CsBeBr3(010) surface in No. 36, slab thickness = 14.2 Å / PBEsol (remark: doubtful: the cells may differ in a second way, such as a distortion that only some of them made, so their differences needn't come from the stated change) / valence band maximum below the vacuum level 6.38 eV